When La2Sn2O7 (Fd-3m) is measured, the band gap is 4.3 eV (pyrochlore). When pyrochlore La2Sn2O7 is calculated with WC, the computed widest gap near the Fermi level is 2.787 eV and the computed gap between filled and empty levels is 2.787 eV.
When an atomically thin sheet of HgTeSe2 (C2/m, #12) (layer count 1) is calculated with GW (G₀W₀@r2SCAN), the computed smallest direct gap is 3.135 eV.
When a neutral V_As center (8-fold site) in Ca2La4As3N2 (I4/mmm, #139) (33 atoms per supercell, pure elements as reference) is calculated with DFT-HSE06 (remark: doubtful: it includes the strain energy of another functional's geometry), the formation energy is 4.31 eV.
When the (10-10) facet of Sc2TiZn6 (P6/mmm, #191) (d_slab = 6.4 Å) is calculated with DFT-HSE06, the computed band gap is 0.00 eV.
When BaMg2Ag4Zn (R-3m, #166) is calculated with PET-OMAD-S (machine-learned potential), the shear modulus (Hill average) is 12.35 GPa, the Young's modulus (Hill average) is 34.00 GPa, the elastic constant C11 is 80.57 GPa, the elastic constant C12 is 41.64 GPa, the elastic constant C13 is 27.45 GPa and the elastic constant C33 is 65.19 GPa.
We ran DFT-HSE06 on a Ba_Ti center in γ-TiAl (substituted fraction x = 1/16) and found that its substitution energy is 4.46 eV.
We ran r2SCAN+D3(BJ) on a Ga_Zn center in anti-bixbyite Zn3N2 (substituted fraction x = 1/24) (remark: doubtful) and found that its substitution energy is 0.26 eV.
We ran mTASK on the (110) facet of BeH2 (I-42d, #122) (d_slab = 11.1 Å) and found that its ionization energy is 8.70 eV.
We ran DFT-HSE06 on Ru substituting for Pt (site 2 of 4) in TiPt4Ni3Si8 (Pm) (1 in 8) and found that its density of states within about 0.4 eV of the Fermi level is 0.276 states/eV per atom.
When a neutral Ni_Cu center in Rh3Ni3Cu2Al8 (P4/mmm, #123) (32 atoms per supercell, pure elements as reference) is calculated with DFT-PBEsol, the formation energy is -0.85 eV.
When Y2Ga2ICl7 (P1) is calculated with r2SCAN+rVV10, the formation energy is -1.93 eV per atom.
When a vanadium atom occupying a hafnium lattice site in Hf4SiP (P4/mcc, #124) (substituted fraction x = 1/16) is calculated with DFT-PBEsol, the substitution energy is 1.12 eV.